According to r²SCAN molecular dynamics, one impact of a neutral 5 eV H atom on bare Si0.5Ge0.5(100), with buckled dimers (p(2×2)) (incident along the normal, on a line that passes 0.80 Å from Ge at the top and 1.81 Å from Ge 1.5 Å below the top, slab at 0 K) (remark: not checked against measurements; the error in the total energy is over a tenth of the energy lost; one trajectory, not a mean) has a kinetic energy of the scattered H of 4.65 eV and a ratio of outgoing to incoming kinetic energy for scattered hydrogen of 92.9 %.

At the r²SCAN molecular dynamics level, one impact of a neutral 25 eV H atom on clean (100) surface of MgO (incident along the normal, aimed at a point 0.1 Å from the highest Mg atom, on a line that passes 0.10 Å from Mg at the top and 0.09 Å from O 2.1 Å below the top, slab at 0 K) (remark: not checked against measurements; the pseudopotentials make the closest collision's repulsion too high; one trajectory, not a mean) shows a kinetic energy of the scattered H of 21.62 eV, a ratio of outgoing to incoming kinetic energy for scattered hydrogen of 86.5 %, an exit angle of the scattered H from the surface normal of 26 deg and a θ_scat of reflected H (measured from the incident direction) of 154 deg.